DFT results

crystal & space group & case & method & calculated electronic band gap [eV] \\
\hline
Sn₂CdAg₅ & Pmm2 & [100] axis strained uniaxially by -1% & vdW-DF-cx & 0.00 \\